Computed values

- single Re adatom on F-terminated Si(111) (one F per surface Si atom): r²SCAN+rVV10 (remark: this method missed its lab check on metal adatoms; the adatom is metastable, as it's lower once it enters or rearranges the surface; an idealized termination) adsorption energy from the free atom (negative if bound) -3.805 eV
- Hf adatom on single-layer 1T-SnS₂: HSE06+D3(BJ)//r²SCAN+rVV10 (remark: the same calculation in r2SCAN+rVV10 missed its lab check on metal adatoms; the program warned about an electronic state; may depend on the cell and k-mesh) adsorption energy from the free atom (negative if bound) -6.345 eV